First-principles data

low-density a-InGaZnO4 (ρ = 5.24 g/cm³), O atom (bonded to 2 Ga and 1 Zn; 2.96 Å from the defect) at an O vacancy holding two H (charge +2; as one H on metal and a hydroxyl; the missing O was bonded to 2 Ga and 2 Zn; nearest metals Ga at 1.8 Å, Ga at 1.9 Å, Zn at 2.6 Å, Zn at 3.4 Å and Zn at 3.6 Å) by r²SCAN (remark: such values missed their lab check; a learned potential made the glass; includes a lasting rearrangement of the glass) → ¹⁷O quadrupolar coupling constant C_Q 5.21 MHz, EFG asymmetry parameter η 0.70